First-principles data

Formula & Space group & Functional & Remark & Result \\
\hline
ordered Zr0.5Ti1.5C & Pm, #6 & WC & - & electronic density of states near the Fermi level (within about 0.2 eV) 0.607 states/eV per atom \\
ordered Zr0.5Hf0.5Ir3 & P4/mmm, #123 & DFT (PBEsol) & - & calculated electronic band gap 0.00 eV \\
Sc2BaAs2 & I4/mmm, #139 & PET-MAD-S 1.6 (machine-learned potential) & - & lowest zone-centre optic mode frequency (negative when imaginary) 55.56 cm⁻¹ \\
ZnCoPb2O2Se2 & P3m1, #156 & HSE06 hybrid DFT & not the ground state & theoretical density 7.246 g/cm3; nearest-neighbor distance averaged over all atoms 2.183 Å; unit-cell parameter a 3.960 Å; c-axis length 12.29 Å; average of the 3 shortest interatomic distances from the Pb site 2.436 Å \\